Simulation summary

## InGaZnO4 (No. 10), vacant oxygen site complexed with substitutional lithium on the zinc site, Ga and Zn ordered in rows, charge -1, on the O site with 1 Zn at 1.98 Å and 3 In at 2.15 to 2.17 Å, atom: O with 2 Ga at 1.86 to 2.10 Å, 1 Li at 1.92 Å and 1 Zn at 1.95 Å, 1.9 Å from the defect
PBEsol ΔSCF on r2SCAN geometries results
remark: such values missed their lab check
core-level O 1s binding-energy shift (relative to the same site in the perfect crystal): -0.67 eV
core-level O 1s binding-energy shift (relative to the mean over O's sites in the perfect crystal): -0.57 eV